Relaxed structures from a DFT study of CH3O adsorbed on Mo(110) precovered with 7.1 CO per nm²

They can include metastable forms and reference structures, such as a clean host or a free molecule. Learned potentials proposed many of the starting structures, and made any amorphous part.

A slab (C9H3Mo64O9), relaxed in rev-vdW-DF2 with the first 32 atoms held:
85
Lattice="10.9074 0 0 -3.6358 10.2836 0 0 0 22.5" pbc="T T F"
Mo 0 0 6
Mo 2.727 0 6
Mo 5.454 0 6
Mo 8.181 0 6
Mo -0.909 2.571 6
Mo 1.818 2.571 6
Mo 4.545 2.571 6
Mo 7.272 2.571 6
Mo -1.818 5.142 6
Mo 0.909 5.142 6
Mo 3.636 5.142 6
Mo 6.363 5.142 6
Mo -2.727 7.713 6
Mo 0 7.713 6
Mo 2.727 7.713 6
Mo 5.454 7.713 6
Mo 0.909 1.285 8.226
Mo 3.636 1.285 8.226
Mo 6.363 1.285 8.226
Mo 9.089 1.285 8.226
Mo 0 3.856 8.226
Mo 2.727 3.856 8.226
Mo 5.454 3.856 8.226
Mo 8.181 3.856 8.226
Mo -0.909 6.427 8.226
Mo 1.818 6.427 8.226
Mo 4.545 6.427 8.226
Mo 7.272 6.427 8.226
Mo -1.818 8.998 8.226
Mo 0.909 8.998 8.226
Mo 3.636 8.998 8.226
Mo 6.363 8.998 8.226
Mo 1.826 2.594 10.434
Mo 7.282 2.587 10.438
Mo 3.648 5.139 10.426
Mo 6.332 5.125 10.441
Mo -2.703 7.729 10.434
Mo 1.793 10.275 10.409
Mo 7.248 10.263 10.433
Mo 2.713 0.023 10.496
Mo 8.155 0.015 10.485
Mo -0.893 2.536 10.481
Mo 4.55 2.561 10.499
Mo 9.08 5.135 10.495
Mo 0.921 5.161 10.477
Mo -0.011 7.702 10.485
Mo 2.738 7.71 10.496
Mo 5.469 7.704 10.468
Mo 3.647 1.221 12.644
Mo 9.079 1.277 12.614
Mo 2.727 3.894 12.631
Mo 5.447 3.889 12.608
Mo 8.197 3.852 12.617
Mo 1.883 6.375 12.634
Mo -1.865 9.014 12.618
Mo 0.865 8.998 12.643
Mo 3.642 9.028 12.608
Mo 6.355 9.03 12.612
Mo 6.36 1.302 12.742
Mo -0.026 3.86 12.707
Mo -0.855 6.468 12.684
Mo 4.554 6.477 12.701
Mo 0.912 1.309 12.819
Mo 7.303 6.427 12.76
C 1.934 2.411 14.147
O 0.66 7.312 14.073
C 5.272 0.331 14.239
C 10.716 0.307 14.201
C 6.365 5.371 14.239
C 8.245 7.487 14.211
C 7.358 2.074 14.328
C -0.882 4.433 14.435
C 3.987 7.393 14.408
O 2.537 3.084 14.966
O 6.594 10.137 15.197
O 6.045 4.902 15.285
O -2.316 7.952 15.259
O 5.009 0.102 15.38
O 7.737 2.354 15.407
O -1.233 4.675 15.528
C 0.756 7.187 15.532
O 3.791 7.848 15.474
H 1.197 6.208 15.765
H -0.254 7.265 15.947
H 1.389 7.997 15.904

A slab (C9H3Mo64O9), relaxed in rev-vdW-DF2 with the first 32 atoms held:
85
Lattice="10.9074 0 0 -3.6358 10.2836 0 0 0 22.5" pbc="T T F"
Mo 0 0 6
Mo 2.727 0 6
Mo 5.454 0 6
Mo 8.181 0 6
Mo -0.909 2.571 6
Mo 1.818 2.571 6
Mo 4.545 2.571 6
Mo 7.272 2.571 6
Mo -1.818 5.142 6
Mo 0.909 5.142 6
Mo 3.636 5.142 6
Mo 6.363 5.142 6
Mo -2.727 7.713 6
Mo 0 7.713 6
Mo 2.727 7.713 6
Mo 5.454 7.713 6
Mo 0.909 1.285 8.226
Mo 3.636 1.285 8.226
Mo 6.363 1.285 8.226
Mo 9.089 1.285 8.226
Mo 0 3.856 8.226
Mo 2.727 3.856 8.226
Mo 5.454 3.856 8.226
Mo 8.181 3.856 8.226
Mo -0.909 6.427 8.226
Mo 1.818 6.427 8.226
Mo 4.545 6.427 8.226
Mo 7.272 6.427 8.226
Mo -1.818 8.998 8.226
Mo 0.909 8.998 8.226
Mo 3.636 8.998 8.226
Mo 6.363 8.998 8.226
Mo 3.628 5.131 10.449
Mo 9.081 5.16 10.446
Mo 2.731 7.71 10.426
Mo -0.883 10.266 10.368
Mo 4.548 10.283 10.436
Mo 5.478 0 10.459
Mo -0.903 2.597 10.475
Mo 1.829 2.554 10.498
Mo 4.541 2.593 10.463
Mo 7.266 2.559 10.466
Mo 0.918 5.115 10.485
Mo 6.365 5.145 10.453
Mo 0.001 7.694 10.465
Mo 5.466 7.736 10.476
Mo 8.167 7.711 10.458
Mo -3.633 10.277 10.475
Mo 3.684 1.242 12.623
Mo 0.992 1.306 12.641
Mo 6.41 1.28 12.624
Mo -0.073 3.916 12.631
Mo -0.901 6.376 12.62
Mo 4.525 6.426 12.619
Mo -1.837 9.039 12.629
Mo 9.087 1.263 12.672
Mo 5.446 3.832 12.669
Mo 8.168 3.867 12.71
Mo 1.814 6.406 12.705
Mo 7.292 6.412 12.668
Mo 0.914 8.979 12.693
Mo 3.627 9.009 12.699
Mo 6.295 8.996 12.673
Mo 2.705 3.891 12.759
C 4.138 2.572 13.996
C 7.98 8.129 13.993
O 1.171 3.001 14.06
C 0.792 6.605 14.436
C 0.016 9.574 14.412
C 9.764 0.715 14.499
C 7.388 4.359 14.515
C 3.949 6.816 14.54
C 3.024 9.821 14.456
O 4.152 3.703 14.586
O 6.955 7.68 14.583
C 1.164 3.054 15.518
O 0.309 6.617 15.508
O -0.282 9.786 15.525
O 2.832 10.229 15.537
O 10.077 0.453 15.595
O 7.064 4.571 15.616
O 3.787 6.913 15.687
H 1.529 4.041 15.83
H 1.826 2.261 15.892
H 0.137 2.894 15.867

A slab (C9H3Mo64O9), relaxed in rev-vdW-DF2 with the first 32 atoms held:
85
Lattice="10.9074 0 0 -3.6358 10.2836 0 0 0 22.5" pbc="T T F"
Mo 0 0 6
Mo 2.727 0 6
Mo 5.454 0 6
Mo 8.181 0 6
Mo -0.909 2.571 6
Mo 1.818 2.571 6
Mo 4.545 2.571 6
Mo 7.272 2.571 6
Mo -1.818 5.142 6
Mo 0.909 5.142 6
Mo 3.636 5.142 6
Mo 6.363 5.142 6
Mo -2.727 7.713 6
Mo 0 7.713 6
Mo 2.727 7.713 6
Mo 5.454 7.713 6
Mo 0.909 1.285 8.226
Mo 3.636 1.285 8.226
Mo 6.363 1.285 8.226
Mo 9.089 1.285 8.226
Mo 0 3.856 8.226
Mo 2.727 3.856 8.226
Mo 5.454 3.856 8.226
Mo 8.181 3.856 8.226
Mo -0.909 6.427 8.226
Mo 1.818 6.427 8.226
Mo 4.545 6.427 8.226
Mo 7.272 6.427 8.226
Mo -1.818 8.998 8.226
Mo 0.909 8.998 8.226
Mo 3.636 8.998 8.226
Mo 6.363 8.998 8.226
Mo 1.822 2.596 10.427
Mo 3.651 5.132 10.427
Mo 6.338 5.128 10.424
Mo -2.706 7.738 10.431
Mo 7.241 10.273 10.44
Mo 2.735 0.013 10.516
Mo 5.449 0.016 10.455
Mo -0.881 2.553 10.455
Mo 4.544 2.561 10.47
Mo 7.278 2.567 10.469
Mo 9.067 5.133 10.494
Mo 0.922 5.163 10.474
Mo -0.017 7.687 10.457
Mo 2.721 7.715 10.508
Mo 5.471 7.705 10.474
Mo 4.523 10.281 10.461
Mo 3.602 1.285 12.608
Mo 2.722 3.887 12.624
Mo 5.453 3.872 12.598
Mo 8.213 3.884 12.605
Mo 1.892 6.386 12.622
Mo -1.875 9.022 12.613
Mo 3.648 9.02 12.602
Mo 6.346 9.032 12.624
Mo 6.352 1.283 12.663
Mo 9.049 1.286 12.693
Mo -0.009 3.873 12.693
Mo -0.84 6.494 12.668
Mo 4.566 6.483 12.71
Mo 0.898 1.31 12.818
Mo 7.306 6.422 12.771
Mo 0.908 9.029 12.781
C 5.066 0.119 14.13
C 6.424 5.225 14.143
O 0.66 7.289 14.074
C 1.897 2.425 14.16
C -2.627 7.486 14.202
C 10.793 0.269 14.255
C -0.862 4.455 14.424
C 4.079 7.411 14.433
C 8.289 1.88 14.478
O 5.453 0.961 14.929
O 2.463 3.089 15.006
O 6.008 4.516 15.031
O -2.263 7.912 15.26
O 6.822 10.075 15.295
O -1.214 4.702 15.515
C 0.781 7.188 15.531
O 3.896 7.884 15.493
O 8.045 2.139 15.585
H 1.111 6.17 15.779
H 1.521 7.923 15.861
H -0.202 7.394 15.968

A slab (C9H3Mo64O9), relaxed in rev-vdW-DF2 with the first 32 atoms held:
85
Lattice="10.9074 0 0 -3.6358 10.2836 0 0 0 22.5" pbc="T T F"
Mo 0 0 6
Mo 2.727 0 6
Mo 5.454 0 6
Mo 8.181 0 6
Mo -0.909 2.571 6
Mo 1.818 2.571 6
Mo 4.545 2.571 6
Mo 7.272 2.571 6
Mo -1.818 5.142 6
Mo 0.909 5.142 6
Mo 3.636 5.142 6
Mo 6.363 5.142 6
Mo -2.727 7.713 6
Mo 0 7.713 6
Mo 2.727 7.713 6
Mo 5.454 7.713 6
Mo 0.909 1.285 8.226
Mo 3.636 1.285 8.226
Mo 6.363 1.285 8.226
Mo 9.089 1.285 8.226
Mo 0 3.856 8.226
Mo 2.727 3.856 8.226
Mo 5.454 3.856 8.226
Mo 8.181 3.856 8.226
Mo -0.909 6.427 8.226
Mo 1.818 6.427 8.226
Mo 4.545 6.427 8.226
Mo 7.272 6.427 8.226
Mo -1.818 8.998 8.226
Mo 0.909 8.998 8.226
Mo 3.636 8.998 8.226
Mo 6.363 8.998 8.226
Mo 5.471 0.023 10.416
Mo -0.905 2.565 10.443
Mo 4.516 2.563 10.428
Mo 3.63 5.142 10.441
Mo 8.169 7.714 10.43
Mo 2.744 0.011 10.478
Mo 1.807 2.578 10.502
Mo 7.282 2.575 10.482
Mo 0.919 5.136 10.459
Mo 9.077 5.147 10.489
Mo 6.347 5.154 10.454
Mo -0.027 7.692 10.457
Mo 2.742 7.75 10.472
Mo 5.476 7.698 10.458
Mo -3.625 10.282 10.451
Mo 4.557 10.259 10.458
Mo 3.706 1.28 12.617
Mo 6.329 1.281 12.586
Mo -0.071 3.872 12.637
Mo 8.159 3.853 12.602
Mo -0.962 6.461 12.621
Mo 3.621 8.975 12.612
Mo 0.944 1.338 12.688
Mo 9.151 1.304 12.683
Mo 2.762 3.799 12.663
Mo 5.46 3.906 12.674
Mo 1.796 6.307 12.713
Mo 4.503 6.408 12.702
Mo 7.291 6.45 12.692
Mo -1.851 9.012 12.702
Mo 6.368 9.003 12.692
Mo 0.909 8.998 12.761
O 2.464 2.178 14.085
C 6.352 4.992 14.099
C 0.991 5.128 14.101
C 1.795 10.134 14.207
C -0.026 8.054 14.313
C 8.712 2.228 14.43
C 5.416 9.538 14.409
C 3.697 6.913 14.494
C -2.602 9.585 14.489
O 6.999 5.769 14.827
O 0.426 4.367 14.889
O 5.746 0.325 15.258
O -0.323 7.681 15.396
C 2.703 2.176 15.528
O 8.521 2.653 15.503
O 5.054 9.639 15.517
O 3.396 7.137 15.597
O -2.791 9.842 15.615
H 3.624 2.746 15.716
H 2.819 1.138 15.864
H 1.842 2.648 16.016

A slab (C9H3Mo64O9), relaxed in rev-vdW-DF2 with the first 32 atoms held:
85
Lattice="10.9074 0 0 -3.6358 10.2836 0 0 0 22.5" pbc="T T F"
Mo 0 0 6
Mo 2.727 0 6
Mo 5.454 0 6
Mo 8.181 0 6
Mo -0.909 2.571 6
Mo 1.818 2.571 6
Mo 4.545 2.571 6
Mo 7.272 2.571 6
Mo -1.818 5.142 6
Mo 0.909 5.142 6
Mo 3.636 5.142 6
Mo 6.363 5.142 6
Mo -2.727 7.713 6
Mo 0 7.713 6
Mo 2.727 7.713 6
Mo 5.454 7.713 6
Mo 0.909 1.285 8.226
Mo 3.636 1.285 8.226
Mo 6.363 1.285 8.226
Mo 9.089 1.285 8.226
Mo 0 3.856 8.226
Mo 2.727 3.856 8.226
Mo 5.454 3.856 8.226
Mo 8.181 3.856 8.226
Mo -0.909 6.427 8.226
Mo 1.818 6.427 8.226
Mo 4.545 6.427 8.226
Mo 7.272 6.427 8.226
Mo -1.818 8.998 8.226
Mo 0.909 8.998 8.226
Mo 3.636 8.998 8.226
Mo 6.363 8.998 8.226
Mo 5.44 0.018 10.449
Mo -0.897 2.552 10.442
Mo 3.647 5.124 10.413
Mo 6.349 5.147 10.4
Mo 7.242 10.259 10.448
Mo 2.717 0.015 10.465
Mo 1.805 2.569 10.475
Mo 4.519 2.562 10.464
Mo 7.288 2.584 10.455
Mo 9.084 5.14 10.474
Mo 0.933 5.158 10.474
Mo -2.717 7.702 10.457
Mo -0.019 7.722 10.495
Mo 2.73 7.714 10.489
Mo 5.461 7.7 10.464
Mo 4.526 10.279 10.458
Mo 5.491 3.915 12.636
Mo 8.175 3.889 12.604
Mo 1.896 6.368 12.62
Mo 3.608 9.024 12.598
Mo 6.358 9.002 12.599
Mo 3.668 1.233 12.659
Mo 0.954 1.34 12.703
Mo 6.331 1.27 12.678
Mo -0.032 3.89 12.691
Mo 2.733 3.906 12.684
Mo -0.848 6.444 12.69
Mo 4.579 6.48 12.685
Mo 7.358 6.487 12.686
Mo 0.859 9.001 12.66
Mo -1.874 9.064 12.678
Mo 9.061 1.265 12.771
C 1.849 2.412 14.12
O 0.663 7.321 14.057
C 8.198 7.593 14.122
C 5.252 0.426 14.245
C 10.053 0.435 14.361
C 8.016 2.009 14.378
C 4.264 7.503 14.393
C -0.828 4.441 14.459
C 5.259 4.372 14.614
O 2.5 3.153 14.864
O -2.096 8.39 14.854
O 4.999 0.195 15.387
O 4.106 8.031 15.435
O 10.318 0.101 15.456
O 7.722 2.297 15.476
C 0.8 7.246 15.515
O -1.179 4.668 15.554
O 5.195 4.53 15.758
H 1.047 6.211 15.785
H 1.6 7.931 15.818
H -0.155 7.55 15.958
